| compound | case | method | result |
|---|---|---|---|
| the first transition state in the aqueous oxidation of the Si-Ge bond of Si(GeH3)2(OH)-GeH3 (a cluster model of SiGe) by H2O2 with HCl | 3 further explicit waters, etchant at 1 mol/L, its parts already together, multistep oxidation; at this point: Si-O forms and H transfer | B3LYP-D4/C-PCM | r(Si–Ge_leaving) 2.395 angstrom; imaginary frequency (absolute value) 363 1/cm; bond-forming Si–O distance 1.927 angstrom; bond angle between the attacking and departing groups 95 degrees |
| the first transition state in the aqueous oxidation of the Si-Ge bond of Si(OH)3-Ge(GeH3)3 (a cluster model of SiGe) by peracetic acid | 3 further explicit waters, etchant at 1 mol/L, multistep oxidation; at this point: Si-O forms and H transfer | B3LYP-D4/C-PCM | r(Si–Ge_leaving) 2.408 angstrom; imaginary frequency (absolute value) 256 1/cm; bond-forming Si–O distance 2.095 angstrom; bond angle between the attacking and departing groups 82 degrees |
| TS1 of Si(OH)₃-GeH₃ + H2O (Si–Ge scission, H₃PO₄-assisted, aqueous, SiGe cluster model) | 3 further explicit waters, etchant at 1 mol/L, associative path; at this point: Si-O forms | B3LYP-D4/C-PCM | r(Si–Ge_leaving) 2.387 angstrom; imaginary frequency (absolute value) 67 1/cm; bond-forming Si–O distance 2.236 angstrom; bond angle between the attacking and departing groups 81 degrees |
| the first transition state in the aqueous cleavage of the Si-Ge bond of Si(GeH3)(OH)2-GeH3 (a cluster model of SiGe) by water | 3 further explicit waters, in pure water, associative path; at this point: Si-O forms | B3LYP-D4/C-PCM | r(Si–Ge_leaving) 2.400 angstrom; imaginary frequency (absolute value) 77 1/cm; bond-forming Si–O distance 2.190 angstrom; bond angle between the attacking and departing groups 81 degrees |
| the intermediate in the aqueous cleavage of the Si-Ge bond of SiH2-Ge on an edge of a ten-atom cage cut from silicon and capped with H, as on a (100) face, with Si elsewhere (a cluster model of SiGe) by water | 3 further explicit waters, in pure water, direct path with no adduct; at this point: with the bond broken and a new group on the center | B3LYP-D4/C-PCM | r(Si–Ge_leaving) 4.294 angstrom; length of the new Si-O bond 1.675 angstrom; angle of the new bond relative to the bond to the leaving group 41 degrees |
| reaction intermediate for oxidation of the Si-Ge bond in Si(GeH₃)(OH)₂-GeH₃ (SiGe cluster) by aqueous H₂O₂ | 2 further explicit waters, etchant at 1 mol/L, multistep oxidation; at this point: adduct | B3LYP-D4/C-PCM | r(Si–Ge_leaving) 2.481 angstrom |
| the transition state in the aqueous oxidation of the Si-Ge bond of Si(OH)3-GeH3 (a cluster model of SiGe) by ClO⁻ | 3 further explicit waters, etchant at 1 mol/L, one-step oxidation; at this point: Si-O forms, Ge-O forms, Si-Ge breaks and O-Cl breaks | B3LYP-D4/C-PCM | r(Si–Ge_leaving) 2.398 angstrom; imaginary frequency (absolute value) 124 1/cm; bond-forming Si–O distance 2.282 angstrom; bond angle between the attacking and departing groups 78 degrees |
| second transition structure along the aqueous pathway for H₃PO₄-facilitated Si–Ge scission by water in SiGe modeled as a Si(GeH₃)₂(OH)-GeH₃ cluster | 3 further explicit waters, etchant at 1 mol/L, direct path with no adduct; at this point: 2 H transfers | B3LYP-D4/C-PCM | r(Si–Ge_leaving) 4.159 angstrom; imaginary frequency (absolute value) 1283 1/cm |
| transition state in the aqueous cleavage of the Si-Ge bond of SiH(GeH3)2-GeH3 (a cluster model of SiGe) by HF with H3O⁺ | 3 further explicit waters, etchant at 1 mol/L, its parts already together, direct path with no adduct; at this point: Si-F forms, Si-Ge breaks and 3 H transfers | B3LYP-D4/C-PCM | r(Si–Ge_leaving) 3.262 angstrom; imaginary frequency (absolute value) 41 1/cm; bond-forming Si–F distance 1.694 angstrom; bond angle between the attacking and departing groups 165 degrees |